DFT results

MgTi₄N₅(010) surface [Immm, orthorhombic], d_slab = 8.4 Å by hybrid DFT (HSE06) -> calculated band gap 0.00 eV
RbAg₃Te₂(110) surface [C2/m, monoclinic], d_slab = 13.0 Å by HISS+SOC -> calculated band gap 1.60 eV
ScRuIn [P-62m] by DFT (LDA) -> calculated band gap 0.00 eV
MnNi₂(001) surface [I4₁/amd, tetragonal], d_slab = 5.4 Å by HSEsol -> calculated band gap 0.00 eV
GdTe3 [Cmcm] by HSE03 -> calculated band gap 0.00 eV
ZrSnS2Te2 [Pm], sheet, 5 layers by HSEsol -> calculated band gap 0.00 eV
Sc₃HfC₂Sb₂(112̄0) surface [P3m1, trigonal], d_slab = 6.7 Å by hybrid DFT (HSE06) (remark: doubtful: the gap is so narrow that the bands may be crossed or inverted) -> calculated band gap 0.14 eV
ferruccite (sodium borofluoride) [Cmcm, orthorhombic] by DFT-PBEsol -> calculated band gap 7.97 eV